Calculated properties

SCC-DFTB (tight binding) run on silicon (Si) [P42/mnm, No. 136] finished: relative energy E_rel (reference: P43212 structure) = -127.6 meV atom⁻¹